{"formula": "Ti8N4O", "sg": "P-4m2", "xc": "rev-vdW-DF2", "near-Fermi-level density of states (DOS, window half-width ≈ 0.4 eV) [states/eV per atom]": 0.622}
{"formula": "Mg3Y3Ag2Zn", "sg": "P31m", "case": "neutral Zn-on-Ag antisite, 27-atom cell", "xc": "optPBE-vdW", "near-Fermi-level density of states (DOS, window half-width ≈ 0.4 eV) [states/eV per atom]": 0.796}
{"formula": "MoHfN2", "sg": "P-6m2", "case": "tungsten substitutional on hafnium (WHf), with 12.5% tungsten", "xc": "TM", "near-Fermi-level density of states (DOS, window half-width ≈ 0.4 eV) [states/eV per atom]": 0.435}
{"formula": "(101)-oriented AgTi2 surface", "sg": "I4/mmm", "case": "11.3 Å thick", "xc": "LDA", "remark": "doubtful: it includes the strain energy of another functional's geometry", "γ_surf [J m-2]": 2.32}
{"formula": "NiRhYB2C", "sg": "I-4m2", "xc": "PBEsol", "average volume per atom [A^3/atom]": 11.3}
{"formula": "NbRbCs2OF5", "sg": "I4mm", "xc": "HISS", "calculated electronic band gap [eV]": 0.00}
{"formula": "Al6NiRh3Co2", "sg": "Immm", "xc": "HSE06", "near-Fermi-level density of states (DOS, window half-width ≈ 0.4 eV) [states/eV per atom]": 0.314}
{"formula": "Ti3GeN", "sg": "Cmcm", "case": "neutral carbon at an interstitial site (C_i), 30 atoms/cell", "xc": "r2SCAN", "largest displacement of a host atom [angstrom]": 0.427}
{"formula": "AgPd4Ca5", "sg": "P4/mmm", "xc": "PBEsol", "average volume per atom [A^3/atom]": 21.5}
{"formula": "(100)-oriented SnCs2Br4I2 surface", "sg": "I4/mmm", "case": "4.0 Å thick", "xc": "GAM", "remark": "doubtful: it includes the strain energy of another functional's geometry", "γ_surf [J m-2]": 0.11}
{"formula": "K7NbAs4", "sg": "Pmn21", "case": "Ca substituting for K (3-fold site), 1 in 14", "xc": "r2SCAN", "substitution energy E_sub [eV]": -0.14}
{"formula": "NiAs-type aluminium arsenide", "sg": "P63/mmc", "case": "silicon substitutional on arsenic (SiAs), 1 of 36 replaced", "xc": "HSE06", "remark": "doubtful: it includes the strain energy of another functional's geometry", "substitution energy E_sub [eV]": 1.66}
{"formula": "(110)-oriented Al3FeMn2 surface", "sg": "P4/mmm", "case": "6.0 Å thick", "xc": "r2SCAN", "magnetic moment per atom [Bohr magnetons per atom]": 1.44}
{"formula": "(001)-oriented Mo2WSi6 surface", "sg": "Fmmm", "case": "13.6 Å thick", "xc": "SG4", "near-Fermi-level density of states (DOS, window half-width ≈ 0.2 eV) [states/eV per atom]": 0.366}
{"formula": "Al4In2N5As", "sg": "P3m1", "case": "neutral native aluminum interstitial (Al_i), supercell size: 48 atoms, reference: pure elements", "xc": "PBEsol", "remark": "doubtful", "formation energy E_f [eV]": 2.73}
{"formula": "(100)-oriented Ag2MgGeS4 surface", "sg": "I-4", "case": "14.1 Å thick", "xc": "HSE06", "electron affinity (EA) [eV]": 4.53}